Simulation summary

Mo_W–H_ad complex in free-standing monolayer 2H-WSe2 by rev-vdW-DF2 => favored charge state with the Fermi energy at the gap centre 0.00 e